HSE06-D3(BJ)//r²SCAN+rVV10 run on (111) surface of silicon with one H atop every top-layer Si atom, etch step (*Si)3SiCl + Cl2(g) → (*Si)2SiCl2 + *SiCl (Cl2 breaking the Si-Si back bond), cell area 1.15 nm² (remark: not checked against measurements) finished: adsorption energy before reaction (negative if bound) = -0.25 eV
HSE06-D3(BJ)//r²SCAN+rVV10 run on otherwise H-covered 4H-SiC(000-1) with bilayer steps, reaction SiHCl3(g) → SiCl3* + H* (dissociative adsorption) at two neighbouring atoms of a step's edge (bare Si and bare Si), 2.62 nm² cell (remark: not checked against measurements; a structure isn't fully relaxed; its electronic state is in doubt) finished: adsorption energy before reaction (negative if bound) = -0.60 eV, energy of reaction, from isolated reactants to product = -3.49 eV
r²SCAN+rVV10 run on clean Si(001)-(2×1) with a top layer of Ge, reaction Si2H6(g) → Si2H5* + H* (dissociative adsorption) at the two atoms of one dimer (bare Ge and bare Ge), surface supercell of 2.36 nm² (remark: not checked against measurements) finished: adsorption energy before reaction (negative if bound) = -0.57 eV, energy of reaction, from isolated reactants to product = -1.84 eV
HSE06-D3(BJ)//r²SCAN+rVV10 run on α-cristobalite SiO2(101) with single silanols (one OH per surface Si) at 4.9 per nm², reaction O-SiMe2(NMe2)* + N2H4 → O-SiMe2(NHNH2)* + HNMe2 (co-reactant's ligand exchange; following O-H* + SiMe2(NMe2)2 → O-SiMe2(NMe2)* + HNMe2; the grafted Si is bonded to one O of the surface), surface supercell of 1.63 nm² (remark: not checked against measurements) finished: adsorption energy before reaction (negative if bound) = -0.88 eV, energy of the separated products relative to the separated reactants = 0.25 eV, overall reaction energy at the best site found, separated reactants to separated products = -0.12 eV, reaction energy to the adsorbed product state, referenced to the separated reactants, before desorption = -0.16 eV, desorption energy of the gas-phase product = 0.41 eV
rev-vdW-DF2//r²SCAN+rVV10 run on hydrogen-passivated germanium (110) surface outside the reaction site, reaction GeH4(g) → GeH3* + H* (dissociative adsorption) at two bonded surface atoms (bare Ge and bare Ge), surface supercell of 1.36 nm² (remark: not checked against measurements) finished: adsorption energy before reaction (negative if bound) = -0.26 eV, energy of reaction, from isolated reactants to product = -1.35 eV
r²SCAN+rVV10 run on clean (111) surface of platinum, etch step CHF3(g) → CHF2 (on 1 Pt) + F (on 1 Pt) (CHF3 breaking its C-F bond), cell area 1.07 nm² (remark: not checked against measurements; its electronic state is in doubt) finished: adsorption energy before reaction (negative if bound) = -0.30 eV, reaction energy referenced to the separated reactants = 0.13 eV
HSE06-D3(BJ)//r²SCAN+rVV10 with a CCSD(T) cluster correction run on β-Si3N4(0001) slab covered with 6.0 F/nm² and 6.0 NH/nm², etch step (*N)2SiF2 + HF(g) → (*N)SiF3 + *NH (HF breaking the Si-N back bond; once the site has reacted with 1 HF; the site also has a dative bond to *NH2), in-plane cell area of 1.50 nm² (remark: not checked against measurements; a lower adsorbed state, with the proton already passed, may exist) finished: reactant adsorption energy (negative if bound) = -0.29 eV
HSE06-D3(BJ)//r²SCAN+rVV10 run on hydroxylated HfO2 (monoclinic) (-111), 2.3 terminal + 2.3 bridging OH/nm^2, reaction O-H* + HfBr4 → O-HfBr3* + HBr (first ligand exchange), surface supercell of 1.31 nm² (remark: not checked against measurements) finished: adsorption energy before reaction (negative if bound) = -3.19 eV
rev-vdW-DF2//r²SCAN+rVV10 run on hydroxylated α-Al2O3(0001), with 15.3 bridging OH per nm², reaction O-H* + HfBr4 → O-HfBr3* + HBr (first ligand exchange), 1.37 nm² cell (remark: not checked against measurements) finished: adsorption energy before reaction (negative if bound) = -2.41 eV, energy of the separated products relative to the separated reactants = -1.42 eV, overall reaction energy at the best site found, separated reactants to separated products = -1.72 eV, reaction energy to the adsorbed product state, referenced to the separated reactants, before desorption = -1.87 eV, desorption energy of the gas-phase product = 0.45 eV